Calculated properties

According to r²SCAN on r²SCAN+rVV10 geometries, a surface O atom (bonded to 2 Cu, and to Si of the adsorbate; 0.3 Å above the adsorbate-free surface's top heavy atom) beside reacted SiH3(NiPr2) (split into C6H16NSi (on Cu and O) and H (on Cu)) on clean Cu2O(111) (coverage 0.81 per nm²) (remark: another termination may be more stable; the surface is metastable, as it has a lower form; includes a rearrangement of the slab; other products may be lower) has a ground-state q_Bader(O) of -1.44 e and a Bader charge on O in the core-hole state, including the charge of the hole of -0.89 e.